Calculated properties

Compound & Symmetry & Functional & Result \\
\hline
monoclinic Ba$_3$Pd$_2$Bi$_4$ & C2/m & r2SCAN+rVV10 & nearest neighbours (Pd–Bi) 2.68 Å; nearest neighbours (Ba–Pd) 3.26 Å; nearest neighbours (Ba–Bi) 3.58 Å \\
tetragonal LiLaOSe & P4/nmm & r2SCAN & nearest neighbours (La–O) 2.38 Å; nearest neighbours (Li–Se) 2.56 Å \\
tetragonal Ti$_3$Ru$_4$Zn & P4/mmm & r2SCAN & nearest neighbours (Ti–Ru) 2.58 Å; nearest neighbours (Ru–Zn) 2.64 Å \\
triclinic C$_{11}$H$_{14}$Cl$_2$N$_2$Sn & P$\bar{1}$ & r2SCAN+rVV10 & nearest neighbours (N–H) 1.03 Å; nearest neighbours (H–C) 1.08 Å; nearest neighbours (N–C) 1.32 Å; nearest neighbours (C–C) 1.37 Å; nearest neighbours (Sn–C) 2.14 Å; nearest neighbours (H–Cl) 2.16 Å \\
tetragonal MgHf$_4$Co$_5$ & P4/mmm & r2SCAN & nearest neighbours (Hf–Co) 2.64 Å; nearest neighbours (Mg–Co) 2.76 Å \\
Rb2Np(PO4)2 & P-3 & r2SCAN & nearest neighbours (P–O) 1.51 Å; nearest neighbours (Np–O) 2.24 Å; nearest neighbours (Rb–O) 2.81 Å \\
fassinaite (Pb$_2$(CO$_3$)(S$_2$O$_3$)) & - & r2SCAN & nearest neighbours (C–O) 1.28 Å; nearest neighbours (S–O) 1.47 Å; nearest neighbours (S–S) 2.03 Å; nearest neighbours (Pb–O) 2.42 Å \\
FePd9In2 & P4/mmm & r2SCAN & nearest neighbours (Fe–Pd) 2.70 Å; nearest neighbours (Pd–Pd) 2.70 Å; nearest neighbours (Pd–In) 2.81 Å \\
tetragonal Rb$_2$NaTcF$_6$ & I4/mmm & r2SCAN & nearest neighbours (Tc–F) 1.98 Å; nearest neighbours (Na–F) 2.24 Å; nearest neighbours (Rb–F) 3.01 Å \\
Co2AuZn3 & Cmmm & r2SCAN & nearest neighbours (Co–Zn) 2.55 Å; nearest neighbours (Au–Zn) 2.63 Å \\
tetragonal HfPd$_5$Sn & P4/mmm & r2SCAN & nearest neighbours (Pd–Sn) 2.68 Å; nearest neighbours (Hf–Pd) 2.79 Å; nearest neighbours (Pd–Pd) 2.79 Å \\
hexagonal Pd$_2$ZrIn & P6$_3$/mmc & r2SCAN & nearest neighbours (Pd–In) 2.70 Å; nearest neighbours (Pd–Zr) 2.88 Å \\